Calculated properties

Crystal  Symmetry  Case  Functional  Remark  Result
Co2SrPAs(100) surface  I4mm  7.6 Å thick  GGA-PBEsol  -  D(E) averaged from about 0.2 eV below to about 0.2 eV above EF 0.569 states/eV per atom; maximum local spin moment 0.000 μ_B
ScV2B6  P6/mmm  (10-10) surface, 13.6 Å film  HSEsol  -  D(E) averaged from about 0.2 eV below to about 0.2 eV above EF 0.181 states/eV per atom
Cu3Ge  I4/mmm  (100) surface, 14.7 Å film  mBEEF  doubtful  D(E) averaged from about 0.2 eV below to about 0.2 eV above EF 0.358 states/eV per atom
Nb5C2(110) surface  C2/c  10.0 Å thick  vdW-DF-cx  -  D(E) averaged from about 0.2 eV below to about 0.2 eV above EF 0.617 states/eV per atom
NbYN2(010) surface  Pnma  8.1 Å thick  GGA-PBEsol  -  D(E) averaged from about 0.2 eV below to about 0.2 eV above EF 0.409 states/eV per atom
V4ZnAlC2  P-6m2  (11-20) surface, 5.8 Å film  r2SCAN+D3(BJ)  -  D(E) averaged from about 0.2 eV below to about 0.2 eV above EF 0.742 states/eV per atom
NiPt  I41/amd  (001) surface, 3.8 Å film  r2SCAN meta-GGA  -  D(E) averaged from about 0.2 eV below to about 0.2 eV above EF 1.209 states/eV per atom; spin polarization near the Fermi level -74.17 %; maximum local spin moment 1.018 μ_B; orbital moment m_orb of the most strongly magnetic element 0.035 μ_B
Sc4S(10-11) surface  R-3m  8.8 Å thick  GGA-PBEsol  doubtful: the cells may differ in a second way, such as a distortion that only some of them made, so their differences needn't come from the stated change  D(E) averaged from about 0.2 eV below to about 0.2 eV above EF 1.411 states/eV per atom
NbTa10(001) surface  C2/m  21.3 Å thick  HSE06 hybrid DFT  -  D(E) averaged from about 0.2 eV below to about 0.2 eV above EF 0.989 states/eV per atom
Bi2AuY  P4/nmm  -  optB86b-vdW  -  D(E) averaged from about 0.2 eV below to about 0.2 eV above EF 0.405 states/eV per atom
PtRh2Ru(110) surface  P4mm  3.8 Å thick  DFT-LDA  -  D(E) averaged from about 0.2 eV below to about 0.2 eV above EF 1.918 states/eV per atom
BaIn  Cmcm  -  GGA-PBEsol  -  D(E) averaged from about 0.2 eV below to about 0.2 eV above EF 0.410 states/eV per atom
Mo8Ti  I4/mmm  -  GGA-PBEsol  -  D(E) averaged from about 0.2 eV below to about 0.2 eV above EF 0.534 states/eV per atom; Hill shear modulus 114.8 GPa; Hill Young's modulus EH 300.2 GPa; C11 457.1 GPa; C12 158.2 GPa; C13 158.5 GPa
Zr2In  C2/m  (001) surface, 13.8 Å film  HSE06 hybrid DFT  -  D(E) averaged from about 0.2 eV below to about 0.2 eV above EF 0.685 states/eV per atom
GaZn2Rh(0001) surface  P63/mmc  11.9 Å thick  GGA-PBEsol  -  D(E) averaged from about 0.2 eV below to about 0.2 eV above EF 0.472 states/eV per atom
Al2GaLa2Ge  P-6m2  -  TM  -  D(E) averaged from about 0.2 eV below to about 0.2 eV above EF 0.432 states/eV per atom